First-principles data

Within optB88-vdW//rev-vdW-DF2, the reaction (MeCp)* + O* → cyclo[C(CH2)CHCHCHCH]* + OH* on Rh(100) (remark: the same calculation in rev-vdW-DF2 missed its lab check) is found to have an activation barrier from the separately adsorbed reactants of 0.82 eV.